| compound | system | functional | net spin on all the B atoms [electrons] | net spin on all the Cr atoms [electrons] | net spin on all the N atoms [electrons] |
|---|---|---|---|---|---|
| cubic BN | Cr dopant on a B site (Cr<sub>B</sub>), q = -2, S = 5/2, approximately T<sub>d</sub> symmetry | HSE06 | 0.69 | 3.67 | 0.64 |